First-principles data

crystal  space group  method  atomic volume [Å³/atom]
ScO(NO3)  I4/m  r2SCAN+rVV10  12.5